First-principles data

WMo<sub>2</sub>AlN<sub>4</sub>(11-20) surface in P3m1, no. 156, thickness t = 4.4 Å by r²SCAN+SOC -> WF 3.77 eV
Ti<sub>2</sub>V<sub>2</sub>GaS<sub>8</sub>(110) surface in Imm2, no. 44, thickness t = 14.5 Å by HISS (remark: doubtful: it includes the strain energy of another functional's geometry) -> surface energy per unit area 0.32 J m⁻²
Fe<sub>2</sub>PtPdNi<sub>2</sub>(110) surface in P4/mmm, no. 123, thickness t = 3.7 Å by HSE06 hybrid DFT -> calculated electronic band gap 0.00 eV
PbNbO<sub>3</sub> in Pm-3m, no. 221 by OFR2 -> density of electronic states g(E) within roughly 0.4 eV on either side of the Fermi level 0.404 states/eV per atom
Rh<sub>2</sub>Ni in Pmmn, no. 59 by HSE06 hybrid DFT (remark: doubtful: it includes the strain energy of another functional's geometry) -> ΔH<sub>f</sub> -0.04 eV/atom
YMoO<sub>3</sub>(001) surface in Pnma, no. 62, thickness t = 10.4 Å by GGA-PBEsol (remark: not the ground state; doubtful) -> WF 3.66 eV
SrPd2As2P2 in Immm by r2SCAN meta-GGA -> bulk modulus 86 GPa
ThPtIn(10-10) surface in P-62m, no. 189, thickness t = 6.5 Å by HSE06 hybrid DFT (remark: doubtful: it includes the strain energy of another functional's geometry) -> surface energy per unit area 1.57 J m⁻²